orthorhombic ScLaO₃, temp. 600 K | DFT (r2SCAN) | median mean free path (MFP) of heat-conducting phonons: 31 nm | v_median of heat-carrying phonons: 3.2 km s⁻¹ | median phonon scattering time for heat-carrying modes: 8.3 ps
rhombohedral Sr₆P₃N [R3̄, rhombohedral], temp. 300 K | r2SCAN+rVV10 | median mean free path (MFP) of heat-conducting phonons: 41 nm | v_median of heat-carrying phonons: 2.0 km s⁻¹ | median phonon scattering time for heat-carrying modes: 19 ps